Calculated properties

Crystal; Space group; Method; Result
InNb5Ru6; P2/m, No. 10; r²SCAN; "Im ε_inter at ħω = 0.5 eV 83; Im ε_inter at ħω = 0.75 eV 55; Im ε_inter at ħω = 1 eV 39; Im ε_inter at ħω = 1.25 eV 34; Im ε_inter at ħω = 1.5 eV 32; Im ε_inter at ħω = 2 eV 33"
HfMgZn4; P6/mmm, No. 191; r²SCAN; "Im ε_inter at ħω = 0.5 eV 15; Im ε_inter at ħω = 0.75 eV 12; Im ε_inter at ħω = 1 eV 11; Im ε_inter at ħω = 1.25 eV 15; Im ε_inter at ħω = 1.5 eV 16; Im ε_inter at ħω = 2 eV 23"
Hf2Nb2C3; C2/m; r²SCAN; "Im ε_inter at ħω = 3 eV 15; Im ε_inter at ħω = 5 eV 10"
YSnOSe2; P4/nmm; r2SCAN+rVV10; "Im ε_inter at ħω = 0.5 eV 0.00; Im ε_inter at ħω = 0.75 eV 0.08; Im ε_inter at ħω = 1 eV 0.17; Im ε_inter at ħω = 1.25 eV 0.34; Im ε_inter at ħω = 1.5 eV 1.2; Im ε_inter at ħω = 2 eV 1.7"